First-principles data

LiInP2Se6 (C2) was studied in r²SCAN+rVV10, where its area-normalized exfoliation energy equals 15.5 meV Å⁻², its exfoliation energy per atom equals 55 meV atom⁻¹, its exfoliation energy from a more stable stacking equals 15.9 meV Å⁻² and its single-layer ionization energy (IE) equals 6.03 eV. A Li-on-Sm antisite defect (Li$_{Sm}$) in Li$_3$Sb$_2$Sm (P$\bar{3}$m1) (optimal growth conditions for forming the defect) was studied in r²SCAN with HSE06 band edges (remark: further charges may be stable), where its midgap formation energy equals 0.43 eV. Within r²SCAN+rVV10, the Ag$_2$GeMgTe$_4$(001) surface (I$\bar{4}$2m) (outermost layer half a plane of Ag, subsurface 2 Te, from the bulk band edges) is found to have a conduction band minimum below the vacuum level of 4.52 eV. Within r2SCAN, a dilute Sc-on-W substitution (Sc$_{W}$) in hexagonal CW (P$\bar{6}$m2) (remark: with a chemical potential of -0.35 eV for the replaced atom) is found to have a solution energy relative to the elemental solute of 1.42 eV. Within r²SCAN with HSE06 band edges, Lu on Ti's site in Lu2Ti4O11 (C2/c) (site 8f at 0.03 0.48 0.4, in the growth that favours it most) (remark: further charges may be stable) is found to have an E$_{form}$ at the VBM (q = +1) of 2.63 eV, an E$_{form}$ at the VBM (q = 0) of 2.59 eV and an E$_{form}$ at the VBM (q = -1) of 3.57 eV. the spinel Al$_5$CuS$_8$(100) surface (outermost layer half a plane of Cu, subsurface 2 S, from the bulk band edges) was studied in HSE06, where its conduction band minimum below the vacuum level equals 3.57 eV. The (011) surface of Zr(SeO3)2 (P21/c) (ending in O over Se and O) was studied in r2SCAN, where its surface energy γ equals 0.59 J m⁻². The (100) surface of Hg3ZrS2Cl6 (P21/c) (ending in Cl over Cl and Zr, from the bulk band edges) was studied in r²SCAN+rVV10, where its ionization potential equals 8.34 eV.